Calculated properties

- tetragonal La2MgSiO6 (space group I4/m, #87), Au_Mg, on 1 of 4 sublattice sites: PBEsol theoretical largest energy gap near the Fermi level 1.318 eV, theoretical energy of the lowest unoccupied state relative to the highest occupied state 0.480 eV
- TiPt4Pd3Si8 (space group Pm): optPBE-vdW N(E) within ~0.4 eV of E_F 0.383 states/eV per atom
- rhombohedral AlAg4Mg3 (space group R-3m, #166), Vac_Ag^{×} (next to 6 Ag, 1 Al and 7 Mg), supercell of 32 atoms: r2SCAN+D3(BJ) N(E) within ~0.4 eV of E_F 0.266 states/eV per atom
- monoclinic ZnSn3Cd2O6 (space group Cm, #8), Vac_O^{×} (next to 1 Cd, 2 Sn and 1 Zn), supercell of 24 atoms: r2SCAN+D3(BJ) average outward relaxation of the first-neighbor shell around the defect 0.031 Å, greatest distance moved by any host atom 0.371 Å